DFT results

| Crystal | Symmetry | Theory | Remark | λ<sub>e</sub>-ph | λ<sub>tr</sub> | Allen-Dynes logarithmic average phonon frequency [meV] |
|---|---|---|---|---|---|---|
| Ir2P | Fm-3m | r²SCAN + spin-orbit coupling | not checked against measurements; the lattice has imaginary phonons at 295 K in one or more functionals | 0.264 | 0.241 | 15.9 |